| Crystal | Case | Method | Rise of the GeHSiF3 (at 316.3 fs) [Å] |
|---|---|---|---|
| (100)-oriented Si0.5Ge0.5 (2×1 reconstruction, starting termination of one H per dimer atom, subsequent HF uptake of 3.3 nm⁻²) | recoil ejection of GeHSiF3 from the surface, kick along the outward normal to the group GeHSiF3 as a whole, which has 2 Ge-Ge bonds to the surface and whose Ge lies 3.13 Å below the highest atom, 1.22 nm² cell at 0 K, one trajectory after a recoil of 6.279 eV | r²SCAN molecular dynamics | 3.50 |